Computed values

- orthorhombic VNi7 (Amm2): WC density of states within about 0.4 eV of the Fermi energy 1.589 states/eV per atom
- A15 Mo3Ge, lithium at the molybdenum position, sublattice concentration 1/24: DFT-LDA density of states within about 0.4 eV of the Fermi energy 0.518 states/eV per atom
- Ba2In3Ga4Sn (C222): N12 density of states within about 0.4 eV of the Fermi energy 0.343 states/eV per atom
- orthorhombic SrCa2Ir (Cmcm), neutral strontium antisite on the calcium site, 24 atoms/cell: hybrid DFT (HSE06) density of states within about 0.4 eV of the Fermi energy 0.437 states/eV per atom
- trigonal HfZrSe3Te (P-3m1), neutral vacant hafnium site, 36 atoms/cell: rev-vdW-DF2 density of states within about 0.4 eV of the Fermi energy 0.382 states/eV per atom
- CaMg8Al4 (C2/m), neutral Mg vacancy (14-fold site), 26-atom cell: TM density of states within about 0.4 eV of the Fermi energy 0.418 states/eV per atom
- monoclinic ZrTi2PdSi4 (Pm): DFT (r2SCAN) density of states within about 0.4 eV of the Fermi energy 0.456 states/eV per atom
- tetragonal YbRu2Ge2 (I4/mmm), neutral vacant germanium site, 25 atoms/cell: AM05 (remark: doubtful) density of states within about 0.4 eV of the Fermi energy 0.635 states/eV per atom
- tetragonal Sr2Au4ZnGe3 (P-4m2), neutral vacant germanium site (4-fold site), 30 atoms/cell: r²SCAN+SOC density of states within about 0.4 eV of the Fermi energy 0.409 states/eV per atom
- trigonal TiMo3S4Se4 (P3m1), neutral vacant selenium site (site 1 of 4), 36 atoms/cell: DFT-LDA density of states within about 0.4 eV of the Fermi energy 0.256 states/eV per atom
- tetragonal Mg2AuAg (P4/mmm), calcium at the magnesium position, sublattice concentration 1/16: BLYP density of states within about 0.4 eV of the Fermi energy 0.292 states/eV per atom
- tetragonal ZrPd5As (P4/mmm), molybdenum at the zirconium position, sublattice concentration 1/4: DFT (PBEsol) density of states within about 0.4 eV of the Fermi energy 0.494 states/eV per atom, spin polarization around the Fermi energy 13.23 %, net spin magnetisation per cell 1.9 Bohr magnetons, highest spin moment of any atom 1.274 Bohr magnetons
- Y4ZnGa3 (Pmm2), Si substituting for Ga (site 3 of 3), 1 in 12: HSE12 density of states within about 0.4 eV of the Fermi energy 0.533 states/eV per atom
- hexagonal YAg6Al4 (P-6m2): MS0 density of states within about 0.4 eV of the Fermi energy 0.328 states/eV per atom
- A15 Nb3Si: DFT-LDA density of states within about 0.4 eV of the Fermi energy 1.097 states/eV per atom
- monoclinic SnGe5 (P21/m): MS0 density of states within about 0.4 eV of the Fermi energy 0.044 states/eV per atom
- rhombohedral Y3Zr3TaN8 (R-3m), neutral native yttrium interstitial, 60 atoms/cell: OFR2 (remark: doubtful) density of states within about 0.4 eV of the Fermi energy 0.162 states/eV per atom
- tetragonal Ag2CuSnSe4 (I-42m), neutral copper antisite on the silver site, 32 atoms/cell: r²SCAN+SOC density of states within about 0.4 eV of the Fermi energy 0.504 states/eV per atom
- Hf4IrAs (P4/mcc): DFT (r2SCAN) density of states within about 0.4 eV of the Fermi energy 0.771 states/eV per atom
- hexagonal Ti5Ge3 (P63/mcm), silicon at the germanium position, sublattice concentration 1/12: TPSS density of states within about 0.4 eV of the Fermi energy 0.737 states/eV per atom
- rhombohedral Bi10Te3 (R-3m), neutral vacant bismuth site (site 2 of 5), 52 atoms/cell: optPBE-vdW density of states within about 0.4 eV of the Fermi energy 0.276 states/eV per atom
- Pt4GaSi (P4/mmm), neutral Si-on-Pt antisite, 24-atom cell: hybrid DFT (HSE06) density of states within about 0.4 eV of the Fermi energy 0.271 states/eV per atom
- cubic Rh (Fm-3m): DFT (PBEsol) density of states within about 0.4 eV of the Fermi energy 1.370 states/eV per atom
- Ba2In5Ga3 (P-4m2), neutral Ga vacancy (4-fold site), 30-atom cell: hybrid DFT (HSE06) density of states within about 0.4 eV of the Fermi energy 0.247 states/eV per atom